First-principles data

| compound | symmetry | system | theory | remark | log10 of the solubility in F atoms per host atom (100 °C) | log10 of the solubility in F atoms per host atom (400 °C) |
|---|---|---|---|---|---|---|
| Ti2AlC | P63/mmc | interstitial F, under 1 bar each of HF and H2, if no compound forms | r²SCAN | not checked against measurements; beyond the dilute limit, so only a formal value | 1.4 | -1.3 |